hexagonal hafnium(10-10) deposited on tetragonal niobium phosphide (001) was studied in r2SCAN+rVV10 (remark: the work of separation and contact potential missed their lab checks), where its work of separation equals 3.86 J/m² and its contact potential equals -0.52 eV.

Within r2SCAN+U, SmVO3 (P21/c) is found to have a bulk over shear modulus of 2.15, a longitudinal sound speed of 6.68 km/s, a transverse sound speed of 3.58 km/s, a mean sound speed of 4.00 km/s, a Debye temperature of 525 K and a minimum lattice thermal conductivity of 1.5 W/(m K).

Within r2SCAN+U shifted to the HSE06 gap, monoclinic TlAg2NiF8 (P2/m) is found to have an onset of direct absorption at 10 per μm of 0.76 eV and a direct absorption at 589 nm of 1.5 per μm.

Within r2SCAN meta-GGA, Sr2PtAuP2 (P-6m2) is found to have a field gradient Vzz (Au) of 49.6 ×10²¹ V/m² and a field gradient's asymmetry (Au) of 0.00.

A Cl-on-O substitution in monoclinic Ta2O5 (Cm) (site 2a at 0.59 0 0.37, in the growth that favours it most) was studied in r2SCAN with HSE06 band edges (remark: further charges may be stable), where its formation energy with Fermi level in mid gap equals 0.38 eV.

Within r2SCAN meta-GGA, orthorhombic VWPt2 (Cmmm) is found to have a field gradient Vzz (V) of -0.38 ×10²¹ V/m², a field gradient's asymmetry (V) of 0.12, a quadrupole coupling size (V) of 0.475 MHz, a highest NQR line (V) of 0.102 MHz and a field gradient's asymmetry (W) of 0.06.

Within r2SCAN + SOC, orthorhombic RbC8 (Fddd) (remark: The undoped crystal's own electrons and holes change the coefficient by 10 μV/K or more up to 10²¹ per cm³ at 300 K, up to 10²¹ at 600 K and up to 10²¹ at 900 K, and the second set's often at heavier doping and lower temperature too. Those values, of which some even have their sign reversed, hang on the overlap, and on giving electrons and holes the same relaxation time. r2SCAN can close a real gap. HSE06 gives these bands no gap) is found to have a undoped Seebeck coefficient (c, 300 K) of -2 μV/K, a undoped Seebeck coefficient (c, 600 K) of -2 μV/K and a undoped Seebeck coefficient (c, 900 K) of -2 μV/K.

Within SCAN, MgCu2 (Fd-3m) is found to have an elastic constant C33 of 150 GPa, an elastic constant C44 of 52.7 GPa and an elastic constant C66 of 52.7 GPa. When it is measured, the C44 is 42.3 GPa.

Within r2SCAN with hybrid band edges, the a-Si0.6Zn0.4O1.6–ML tungsten diselenide interface (remark: a learned potential made the glass; this method failed its lab check) is found to have an electron barrier of 1.449 eV.

Within r2SCAN + SOC, orthorhombic Co6Ni5Rh (Cmmm) is found to have a magnetic anisotropy constant of 0.13 MJ/m³, a magnetic anisotropy energy of 0.0096 meV per magnetic atom, a magnetic anisotropy field of 0.23 T, a magnetic hardness parameter of 0.28 and a bound on the energy product of 216 kJ/m³.

Within r2SCAN meta-GGA, tetragonal Mg2Ir (I4/mmm) is found to have a field gradient Vzz (Ir) of 8.30 ×10²¹ V/m² and a field gradient's asymmetry (Ir) of 0.00.

Within r2SCAN meta-GGA, the 193Ir Mössbauer spectrum of tetragonal GaCrIrO6 (P42nm) is found to have a quadrupole splitting (Ir) of -5.25 mm/s, a field gradient Vzz (Ir) of -31.1 ×10²¹ V/m² and a field gradient's asymmetry (Ir) of 0.77.

Within r2SCAN with HSE06 band edges, a Cr-on-Ti substitution in monoclinic TiGeO4 (P21/c) is found to have a transition level above valence band (+2/+1) of 0.05 eV.

Within r2SCAN+U+rVV10, K2NiI2Br2 (Fmmm) is found to have a magnetic moment of 0.00 μB per atom.

An Al-on-Ti substitution in monoclinic TiSnO4 (Cm) (site 2a at 0 0 0, in the growth that favours it most) was studied in r2SCAN with HSE06 band edges, where its formation energy with Fermi level in mid gap equals 0.47 eV.

Within HSE06 hybrid DFT, Te vacancy in BaYCuTe3 (Cmcm) (site 8f at 0 0.36 0.56) (remark: further charges may be stable) is found to have a transition level above valence band (+2/0) of 0.81 eV and a transition level below conduction band (+2/0) of 0.35 eV.